Calculated properties

Task: estimate the DFT-PBEsol result for a Cu2 O6 W1 Zr1(11-20) slab (space group R-3) (thickness t = 5.2 Å).
Answer: surface energy 0.6 J/m²

Task: estimate the r2SCAN+rVV10 result for an orthorhombic palladium disulfide(010) slab (thickness t = 8.4 Å).
Answer: surface energy 0.9 J/m²

Q: What does DFT-PBE give for an yttrium nickel borocarbide(100) slab (space group I4/mmm) (thickness t = 5.3 Å) (remark: doubtful: it includes the strain energy of another functional's geometry)?
A: The surface energy is 2.4 J/m².

Task: estimate the DFT (r2SCAN) result for a Ta1 W1(010) slab (space group P2/m) (thickness t = 15.9 Å).
Answer: surface energy 3.0 J/m²

Q: What does MEAM (force field) give for the (100) surface of NiFe (space group Pmmn) (3.8 Å film)?
A: The surface energy is 2.2 J/m².

Task: estimate the SevenNet-l3i5 (machine-learned potential) result for an A-lanthanum sesquioxide(0001) slab (thickness t = 12.1 Å).
Answer: surface energy 0.6 J/m²

Task: estimate the vdW-DF2 result for an ilmenite cadmium metastannate(0001) slab (space group R-3) (thickness t = 10.0 Å) (remark: doubtful: it includes the strain energy of another functional's geometry).
Answer: surface energy 0.9 J/m²

Task: estimate the DFT-PBEsol result for an Al1 As1 B2 P2(11-20) slab (space group P3m1) (thickness t = 10.0 Å).
Answer: surface energy 0.7 J/m²

Task: estimate the DFT-PBEsol result for the (10-10) surface of MoCrC2 (space group P-3m1) (7.3 Å film) (remark: doubtful).
Answer: surface energy 2.4 J/m²

Q: What does DFT (LDA) give for a C1 N1 Ti2(11-20) slab (space group R-3m) (thickness t = 9.0 Å) (remark: doubtful: it includes the strain energy of another functional's geometry)?
A: The surface energy is 3.9 J/m².

Task: estimate the DFT-PBEsol result for the (001) surface of Hf3Co2Ge3 (space group Cmcm) (6.6 Å film).
Answer: surface energy 1.9 J/m²

Q: What does DFT-PBEsol give for a (001) slab of galena (lead monosulfide) (space group Fm-3m) (thickness t = 12.0 Å) (remark: doubtful: it includes the strain energy of another functional's geometry)?
A: The surface energy is 0.2 J/m².

Task: estimate the MACE-MPA-0 (machine-learned potential) result for an Au1 Cu3 Sn4(10-10) slab (space group P-3m1) (thickness t = 7.2 Å).
Answer: surface energy 0.6 J/m²

Task: estimate the DFT-PBEsol result for the (100) surface of MoAs2 (space group C2/m) (7.9 Å film).
Answer: surface energy 1.4 J/m²

Task: estimate the DFT-PBEsol result for a trinickel silicide(111) slab (space group Pm-3m) (thickness t = 6.1 Å) (remark: doubtful: it includes the strain energy of another functional's geometry).
Answer: surface energy 2.2 J/m²

Q: What does DFT-PBE give for a zinc-blende aluminum monophosphide(110) slab (thickness t = 7.8 Å)?
A: The surface energy is 0.9 J/m².